Compound; Space group; System; Theory; Result
Au2Pb; Fd-3m; -1.5% biaxial strain in the (001) plane, other dimensions held; EAM (force field); "strain energy per atom 7.019 meV atom⁻¹; ⟨σ∥⟩ (tension positive) -3.698 GPa"
rhombohedral Ag8In3Sn; R3m; +3% strain applied along the [0001] axis; PET-OMat-S (machine-learned potential); "strain energy per atom 4.180 meV atom⁻¹; longitudinal stress in uniaxial tension (+) or compression (−) 2.093 GPa"
K2CeAg2S4; C2/m; -1.5% uniaxial strain along [001]; PET-OMat-S+D3(BJ) (machine-learned potential); "strain energy per atom 0.845 meV atom⁻¹; longitudinal stress in uniaxial tension (+) or compression (−) -0.771 GPa"
trigonal HgCdSeTe; P3m1; +1.2% strain applied along the [1-100] axis; PET-MAD-S 1.6 (machine-learned potential); "strain energy per atom 0.377 meV atom⁻¹; longitudinal stress in uniaxial tension (+) or compression (−) 0.369 GPa"
trigonal MoCr3Al2C2; P3m1; +1% (10-10) biaxial strain; PET-OMat-S (machine-learned potential); "strain energy per atom 2.566 meV atom⁻¹; ⟨σ∥⟩ (tension positive) 3.486 GPa"
Si; Ia-3; +3.6% uniaxial strain along [001]; HISS; "strain energy per atom 13.74 meV atom⁻¹; longitudinal stress in uniaxial tension (+) or compression (−) 6.827 GPa"
Ti2Ta2CoAl7; Imm2; -1.5% biaxial strain in the (001) plane; PET-OMat-S (machine-learned potential); "strain energy per atom 4.814 meV atom⁻¹; ⟨σ∥⟩ (tension positive) -3.411 GPa"
Na6AsPS8; Pm; -1% uniaxial strain along [001]; DFT (r2SCAN); "strain energy per atom -0.035 meV atom⁻¹; longitudinal stress in uniaxial tension (+) or compression (−) -0.087 GPa"
trigonal InGeP; P3m1; -1.5% (0001) biaxial strain; DFT (PBEsol); "strain energy per atom 5.137 meV atom⁻¹; ⟨σ∥⟩ (tension positive) -2.200 GPa"
NiAl3; Pmmm; -0.8% biaxial strain in the (001) plane; PET-OMAD-S (machine-learned potential); "strain energy per atom 0.916 meV atom⁻¹; ⟨σ∥⟩ (tension positive) -1.324 GPa"
Al4InP2Sb3; Imm2; +1.5% uniaxial strain along [001]; vdW-DF2; "strain energy per atom 1.142 meV atom⁻¹; longitudinal stress in uniaxial tension (+) or compression (−) 0.861 GPa"
hexagonal ZnTe; P6_3mc; -0.8% (10-10) biaxial strain; CHGNet 0.3.0 (machine-learned potential); "strain energy per atom 0.496 meV atom⁻¹; ⟨σ∥⟩ (tension positive) -0.372 GPa"